{"formula": "the reaction Al(CH3CH(CH2)CH3)* + H* → Al* + CH3CH(CH3)CH3* on Al-terminated NiAl(100)", "xc": "RPBE//rev-vdW-DF2", "activation energy relative to the separately adsorbed reactants [eV]": 1.93}
{"formula": "orthorhombic HfO2", "sg": "Pca21, orthorhombic", "case": "La–Si complex (La_Hf–Si_Hf), charge 0, spin 1/2, about C1 symmetry, nucleus: Hf with 7 O at 2.05 to 2.23 Å, 2.23 Å from the atom with the most spin", "xc": "HSE06", "remark": "a lower, rearranged state exists; the electron may be partly the host's own; the isotropic part lacks core polarization", "¹⁷⁷Hf principal hyperfine coupling constant (smallest in magnitude) [MHz]": -16.6, "principal component of A(¹⁷⁷Hf) with the second-largest magnitude [MHz]": -17.4, "largest-magnitude principal value of the ¹⁷⁷Hf hyperfine tensor [MHz]": -18.9}
{"formula": "oxidative addition Mo(CH2CHCHCH2)2(g) + CH3CH2I(g) → Mo(CH2CHCHCH2)2(C2H5)I(g)", "xc": "ωB97M-V//ωB97X-D3(BJ)", "remark": "this method missed its lab check on activation energies; backside and radical paths weren't searched", "activation enthalpy at 298 K relative to the separated reactants on the singlet surface [kJ mol⁻¹]": 5.4}
{"formula": "otherwise H-covered Ge(001) with a (2×1) reconstruction", "case": "reaction Br* + H* → HBr(g) (recombinative desorption) at facing atoms of two dimer rows (Ge-Br and Ge-H), surface cell area 2.56 nm²", "xc": "transition-state theory on RPBE//r²SCAN+rVV10", "remark": "r2SCAN+rVV10 missed its lab check on barriers; a spin crossing wasn't calculated", "log10 of the rate constant in s⁻¹ at 300 °C": -4.9, "log10 of the rate constant in s⁻¹ at 400 °C": -2.2, "log10 of the rate constant in s⁻¹ at 500 °C": -0.2}
{"formula": "Ti on a Ni site at the Σ5 (310)[001] symmetric tilt grain boundary of CaF2-type NiSi2", "case": "0.92 nm² per solute atom", "xc": "RPBE", "remark": "not checked against measurements; the solute relaxes over 1 Å off that site", "segregation energy from its most stable form, off the lattice sites beside an empty Ni site, in bulk NiSi2 (negative if bound) (most stable site) [eV]": -1.79}
{"formula": "step H2* + Cl* → HCl* + H* on Ni/Si-terminated NiSi(111) at a pre-existing Cl coverage of 6.9 per nm²", "case": "1.16 nm² surface supercell", "xc": "r²SCAN+rVV10//rev-vdW-DF2", "remark": "the same calculation in rev-vdW-DF2 missed its lab check on clean surfaces' barriers", "transition-state energy relative to that on the clean surface, both referenced to the gas phase [eV]": 0.62}
{"formula": "threefold-coordinated Ge atom with one dangling bond and three Ge neighbours, near the interface between GeO2 and Ge(001)", "case": "1.5 Å into the Ge from interface 2, total charge -1, reaction: Ge-H → bare Ge + H in a nearby bond", "xc": "HISS + transition-state theory with a kT/h prefactor", "remark": "one path at one site in one model; the bonds that change differ from those named; the products have a lower arrangement; not checked against measurements", "log10 of the ZPE-corrected reverse rate constant in s⁻¹ at 125 °C": 10.3, "log10 of the ZPE-corrected reverse rate constant in s⁻¹ at 400 °C": 11.6}
{"formula": "amorphous 3:2:1 indium-gallium-zinc oxide", "case": "O atom (neighbours Ga at 1.88 Å (which has 4 O), Ga at 2.01 Å (5 O), In at 2.13 Å (5 O), In at 2.45 Å (5 O); 3.39 Å from the defect) at an O vacancy (charge 0; the missing O was bonded to 1 In, 1 Ga and 2 Zn; nearest metals In at 1.7 Å, Zn at 1.9 Å, Zn at 2.2 Å, Ga at 2.6 Å and In at 3.6 Å)", "xc": "HSE06 on r²SCAN geometries", "remark": "such values missed their lab check; a learned potential made the glass; includes a lasting rearrangement of the glass; the sign means little, as η is near 1", "¹⁷O quadrupolar coupling constant C_Q [MHz]": 2.97, "quadrupole asymmetry parameter η": 0.93}
{"formula": "Si:V (Fd-3m, [V] = 7.7×10²⁰ cm⁻³, 1.56% of Si sites)", "case": "regularly spaced neutral dopants, constrained to the pristine r2SCAN cell, no SO coupling", "xc": "HSE06 on r²SCAN geometries", "remark": "not checked against measurements; unreliable, as the coarse k-mesh may polarize the carriers falsely; its carriers are neither clearly free nor bound", "exchange splitting of the conduction band minimum (minority minus majority spin) [eV]": -0.017}
{"formula": "SiH2Cl2 adsorbed on GaAs(110) carrying a single OH on every top-layer Ga and a single H on every top-layer As", "case": "molecular adsorption, coverage 0.74 nm⁻²", "xc": "HSE06-D3//r²SCAN+rVV10", "remark": "not checked against measurements; the surface is metastable, as it has a lower form; at best metastable, as a reacted form is lower in r2SCAN+rVV10", "binding energy to the surface (negative if bound) [eV]": -0.81}
{"formula": "Sc(C2H7O7P2)(H2O)6²⁺ (aq)", "case": "square antiprismatic, singlet, ligand bound by 2 phosphoryl O, protonated at alcohol O and phosphoryl O ×3; ligand, in any protonation state: 1-hydroxyethane-1,1-diphosphonate", "xc": "ωB97M-V/SMD//B3LYP-D4 with no outer waters", "energy of the highest occupied molecular orbital [eV]": -10.516, "LUMO energy level (E_LUMO, potentially a diffuse state) [eV]": 0.357, "implicit solvation energy [kJ mol⁻¹]": -858.2, "dipole moment (origin at the center of mass) [D]": 20.28}
{"formula": "Cl absorbed interstitially just under the Si-terminated TaSi2(10-12) surface", "case": "1.0 Cl nm⁻², minimum-energy site for 2.15 Å ≤ depth ≤ 4.3 Å", "xc": "RPBE on rescaled rev-vdW-DF2 geometries", "remark": "the same calculation in rev-vdW-DF2 missed its lab check on pure metals; metastable, as a structure with a displaced host atom lies over 1 eV lower", "energy change on inserting one Cl atom into the solid from gaseous HCl with evolution of ½ H2 gas (negative if energy is released) [eV]": 7.40}
{"formula": "the aqueous cleavage of the W-O bond of WO2(OH)-OWO2OH (a cluster model of WO3) by OH⁻", "case": "1 further explicit water, etchant at 1 mol/L, hydrolysis", "xc": "ωB97M-V/C-PCM//B3LYP-D4", "remark": "this method missed its lab check; includes the metal's uptake of water; the metal may hold too few waters; with so few waters the separated reactants lie too high, so the etchant seems too reactive; forms with a further bridge, which can be much lower, were left out", "reactant-complex free energy at 25 °C, referenced to the free reactants [kJ mol⁻¹]": -180.7}
{"formula": "cubic CdMg3Te4", "sg": "P-43m, cubic", "case": "Al-for-Cd substitution (Al_Cd), ordered alloy, elemental reference states for all atomic chemical potentials", "xc": "r²SCAN+rVV10 with HSE06 band edges", "remark": "not checked against measurements", "defect formation energy E^f for a mid-gap Fermi level [eV]": 0.12, "most stable charge state with the Fermi level at midgap [e]": 1}
{"formula": "GaN", "case": "Be–F complex (Be_Ga–F_i), minimum-energy configuration at every charge state", "xc": "HSE06", "remark": "a charge isn't stable at this strain; not checked against measurements", "thermodynamic transition level ε(0/-1) relative to the valence band maximum under +2% biaxial strain in the (001) plane [eV]": 1.981}
{"formula": "antipolar Pbca ZrO2 co-doped with 6.25% La and 6.25% Sc on the cation sublattice and charge-compensated by 3.12% vacancies on the O sublattice", "case": "fully relaxed, single Zr28La2Sc2O62 SQS", "xc": "LDA", "remark": "not checked against measurements; a more distorted form of the stress-free polar phase is lower", "total energy difference with respect to the polar Pca2_1 polymorph [meV per formula unit]": -5.1}
{"formula": "bare monoclinic ZrO2(-111)", "case": "surface Zr atom (bonded to 6 O, and to N of the adsorbate; 1.4 Å below the adsorbate-free surface's top heavy atom; one of 2 alike) beside intact adsorbed N2H4, coverage 0.75 per nm²", "xc": "r²SCAN on r²SCAN+rVV10 geometries", "ground-state QTAIM charge of Zr [e]": 2.62, "final-state Bader charge of Zr, including the core-hole charge [e]": 2.66, "spread of the Zr 3d5/2 initial-state shifts across like atoms (highest minus lowest) [eV]": 0.10}
{"formula": "Zr(NMe2)4 adsorbed on bare TiN(111), ending in Ti", "case": "molecular adsorption, coverage 0.68 nm⁻²", "xc": "vdW-DF2", "remark": "the same calculation in r2SCAN+rVV10 missed its lab check; at best metastable, as a reacted form is lower in r2SCAN+rVV10", "binding energy to the surface (negative if bound) [eV]": -2.13}
{"formula": "rutile O2Sn", "sg": "P42/mnm, tetragonal", "case": "vanadium-for-Sn substitution, μ_tot(q = +2) = 1 μB, μ_tot(q = +1) = 0 μB", "xc": "HSE06", "(2+/+) CTL above the VBM [eV]": 0.17, "(2+/+) CTL below the CBM [eV]": 2.69}
{"formula": "transition state of nitrogen in-diffusion at the (100) surface of rhodium", "case": "adsorbed N at 10.4 nm⁻² (6/cell), least-bound atom only, rest left on the surface, connecting its best site in the top 2.15 Å with its best site 2.15–4.3 Å into the slab", "xc": "rev-vdW-DF2", "remark": "a whole plane shifted sideways, so it may depend on the slab's size", "vertical position of N above the clean surface's outermost atoms [angstrom]": -0.82, "distance between N and the closest Rh atom [angstrom]": 1.82, "distance between N and its nearest N neighbour in the adsorbed layer [angstrom]": 3.03, "QTAIM charge of N [e]": -0.68}
{"formula": "alpha-Al2O3", "case": "In-for-Al substitution (In_Al), μ_tot(q = +1) = 1 μB, μ_tot(q = 0) = 0 μB", "xc": "HSE06", "remark": "from an extrapolated curve; such values missed their lab check", "Franck–Condon relaxation energy in charge state +1 after a vertical transition from charge state 0 [eV]": 0.99, "Huang–Rhys factor for lattice relaxation after the charge-state change 0 → +1, evaluated in charge state +1": 16}
{"formula": "amorphous GaZnO_x (Ga/Zn = 1/2)", "case": "O atom (bonded to 4 Zn; 2.64 Å from the defect) at an O vacancy with one H 2.6 Å away (charge -1; as H on metal; the missing O was bonded to 4 Zn; the metals nearest to the vacant site are Zn at 1.5 Å, Zn at 1.6 Å, Zn at 1.8 Å, Zn at 2.1 Å and Zn at 3.5 Å)", "xc": "LAK on r²SCAN geometries", "remark": "such values missed their lab check; a learned potential made the glass; metals trap two of the electrons, and in HSE06 such forms are almost never as stable as charge +1", "¹⁷O quadrupolar coupling constant C_Q [MHz]": -3.21}
{"formula": "unsupported (010) nanosheet comprising 6 cationic layers of orthorhombic Pca21-ZrO2", "case": "c as the polar axis, adsorbate-free 2×1 supercell of area 54 Å² containing 2 Y_Zr and 1 V_O, dopants in the second cation layer from the surface", "xc": "r²SCAN+rVV10", "remark": "this method missed its lab check; the doped film is only metastable; the doped film is only metastable with the dopants in the middle; includes a rearrangement of a face with the dopants in the middle", "dopant segregation energy E_seg referenced to the film's middle layers (negative when segregation is favoured) [eV per Y]": 0.182}
{"formula": "amorphous Ga-Zn oxide (Ga:Zn = 1:5)", "case": "O atom (bonded to 1 Ga and 3 Zn; 2.79 Å from the defect) at an O vacancy (charge +2; the missing O was bonded to 2 Ga and 1 Zn; nearest metals Zn at 2.3 Å, Ga at 2.9 Å, Ga at 2.9 Å, Zn at 3.0 Å and Zn at 3.2 Å)", "xc": "r²SCAN", "remark": "such values missed their lab check; a learned potential made the glass; includes a lasting rearrangement of the glass", "¹⁷O quadrupolar coupling constant C_Q [MHz]": 2.46, "quadrupole asymmetry parameter η": 0.81}
{"formula": "step from cyclo[CCHCHCHCHCH]* and O* (initial state) to cyclo[CCCHCHCHCH]* and OH* (final state) on the Ir(100) facet", "xc": "RPBE//rev-vdW-DF2", "remark": "not checked against measurements", "reaction energy with each species adsorbed separately [eV]": -0.50}
{"formula": "C out-diffusion at Si-terminated Mo3Si(110)", "case": "carbon at 1.5 atoms per nm², moving from its lowest energy minimum at depths of 2.15 to 4.3 Å to its lowest at depths up to 2.15 Å", "xc": "rev-vdW-DF2", "remark": "not checked against measurements; not the effective barrier, as the route passes a lower minimum that would trap the atom", "E_TS − E_IS without zero-point energy [eV]": 0.34}
{"formula": "Ru(0001) surface step HCHO(a) → CH2(a) + O(a) (1.9 MeCp/nm² preadsorbed)", "case": "1.59 nm² surface supercell", "xc": "r²SCAN+rVV10//rev-vdW-DF2", "remark": "the same calculation in rev-vdW-DF2 missed its lab check on clean surfaces' barriers; the clean surface's cell may differ in width", "transition-state energy relative to that on the clean surface, both referenced to the gas phase [eV]": -0.03}
{"formula": "Si–Si bond scission by OH⁻ in water for the silicon model cluster SiH(SiH3)2–SiH3", "case": "1 extra explicit H2O, 1 M etchant, associative mechanism", "xc": "PBE0-D3(BJ)/SMD//B3LYP-D4", "remark": "this method missed its lab check; with so few waters the separated reactants lie too high, so the etchant seems too reactive", "Gibbs free energy of the product complex relative to the separated reactants at 25 °C [kJ mol⁻¹]": -49.5}
{"formula": "a single Zn adatom on bare RuAl(110)", "xc": "transition-state theory on RPBE with rev-vdW-DF2's prefactor", "remark": "the same calculation in r2SCAN+rVV10 missed its lab check on barriers", "Γ_hop per path in the easiest direction at 25 °C [s⁻¹]": 6.3e+08, "Γ_hop per path in the easiest direction at 100 °C [s⁻¹]": 3.8e+09, "Γ_hop per path in the easiest direction at 250 °C [s⁻¹]": 3e+10, "Γ_hop per path in the easiest direction at 400 °C [s⁻¹]": 9.5e+10}
{"formula": "clean platinum (111) surface", "case": "ordered monolayer of the phosphonic acid C18H39O3P (R-PO(OH)2 → RPO3* + H2, R = octadecyl), surface density 5 molecules per nm², 1 in each cell", "xc": "rev-vdW-DF2", "remark": "not checked against measurements", "grafting energy per molecule from the vapour onto the ungrafted surface (favourable when negative) [eV]": -1.18, "areal reaction energy ΔE/A (uncoated surface and gas as reference, ΔE < 0 favorable) [eV/nm²]": -5.9, "work function of the bare surface [eV]": 5.99}
{"formula": "amorphous In-Ga oxide (In:Ga = 3:1)", "case": "O atom (bonded to 1 In and 2 Ga; 2.49 Å from the defect) at an O vacancy (charge +2; the missing O was bonded to 2 In and 2 Ga; nearest metals Ga at 2.3 Å, In at 2.3 Å, Ga at 2.4 Å, In at 2.6 Å and Ga at 3.4 Å)", "xc": "HSE06 on r²SCAN geometries", "remark": "such values missed their lab check; a learned potential made the glass; includes a lasting rearrangement of the glass; the sign means little, as η is near 1", "¹⁷O quadrupolar coupling constant C_Q [MHz]": -4.21}
{"formula": "GeO2 glass", "case": "one H2 molecule, static structure, most stable location in one simulation box, center-to-nearest-atom distance in undisturbed glass: 2.72 Å, shortest contact: H···O 2.52 Å", "xc": "r²SCAN+rVV10", "remark": "a learned potential made the glass", "rigid-host harmonic ω_max of the guest [1/cm]": 4300, "harmonic wavenumber ν̃ of the 2nd highest guest mode in a rigid glass matrix [1/cm]": 510, "harmonic wavenumber ν̃ of the 3rd highest guest mode in a rigid glass matrix [1/cm]": 350, "4th highest harmonic frequency from the guest-only partial Hessian [1/cm]": 190, "5th highest harmonic frequency from the guest-only partial Hessian [1/cm]": 170, "6th highest harmonic frequency from the guest-only partial Hessian [1/cm]": 130}